Simulation summary

compound; space group; case; method; remark; result
Ca2Fe7O11; C2/m; -; hybrid DFT (HSE06); -; theoretical E_gap 0.0 eV
ordered HgSe0.75S0.25(100) slab; Pmn2_1; -; r2SCAN+rVV10; -; surface formation energy 0.3 J m-2
SrCaZn; P4/nmm; -; DFT (r2SCAN); -; mean E_vac for a set of vacancies 1.08 eV
MnHf3S8; R-3m; -; r2SCAN+rVV10; -; theoretical minimum direct band gap 0.54 eV
BiSiTe3; P-31m; -; r2SCAN+D4; -; ΔHf -0.2 eV per atom
Co3GeSi2; P6/mmm; -; DFT (r2SCAN); -; volume 13 Å3/atom
VS2I2; P-1; -; r2SCAN+D4; -; "elastic shear modulus 9 GPa; elastic modulus (E) 23 GPa"
K2TeOF4(010) slab; Cmcm; -; r2SCAN+rVV10; -; ionization potential 5.7 eV
ordered Cd0.5Zn0.5Se; R3m; -; r2SCAN+rVV10; -; ΔHf -0.8 eV per atom
antiperovskite Na3OBr; -; -; DFT (r2SCAN); -; "D_calc 2.93 g/cm3; decomposition energy (negative if stable) -6 meV atom⁻¹; cohesive energy 3.04 eV per atom"
PbBi8Si7O28; Cm; -; DFT (r2SCAN); -; "D_calc 6.69 g/cm3; decomposition energy (negative if stable) 86 meV atom⁻¹; cohesive energy 5.10 eV per atom"
Sc6Al2O; Fm-3m; -; DFT (r2SCAN); -; "D_calc 3.28 g/cm3; decomposition energy (negative if stable) 40 meV atom⁻¹; cohesive energy 4.76 eV per atom; total density of states (TDOS) at EF 0.82 per eV per atom"
Hg2CdTe3; Cc; -; DFT (r2SCAN); -; volume 35 Å3/atom
Pr7YNi8Bi8; F-43m; -; hybrid DFT (HSE06); -; "D_calc 9.29 g/cm3; decomposition energy (negative if stable) 2 meV atom⁻¹"
Nd8Cr7RuO24(021) slab; P-1; -; r2SCAN+U; -; surface formation energy 1.6 J m-2
Ca2Pt2Ge; C2/c; neutral Ca vacancy, Ca-rich; DFT-LDA; -; energy of formation 2.7 eV
Tm2MoO6; C2/c; -; DFT (r2SCAN); -; "D_calc 8.03 g/cm3; decomposition energy (negative if stable) -34 meV atom⁻¹"
β-Bi2O3; -; Zr_Bi; a hydrogen-like model (on r2SCAN's band mass); a hydrogen-like estimate; "ionisation energy of the defect's deepest level with respect to the nearer band edge (HSE06) 0.00 eV; Zr donor level below the conduction band minimum (HSE06) 0.00 eV"
NaLiBi(0001) slab; P-62m; -; r2SCAN+rVV10; -; surface formation energy 0.5 J m-2
Cs2BeF4; Pnma; -; hybrid DFT (HSE06); -; "theoretical minimum direct band gap 9.35 eV; theoretical SOC-corrected band gap 9.24 eV"
EuIr4In2Ge4; I-42m; -; DFT (r2SCAN); -; "D_calc 11.40 g/cm3; decomposition energy (negative if stable) -43 meV atom⁻¹; cohesive energy 5.20 eV per atom"
HfCuGe(112) slab; Pnma; -; DFT (r2SCAN); -; surface formation energy 1.7 J m-2
DyCr4Al8; I4/mmm; -; r2SCAN+rVV10; -; volume 16 Å3/atom
CsBi2Br7; P-1; -; r2SCAN+rVV10; -; theoretical E_gap 3.2 eV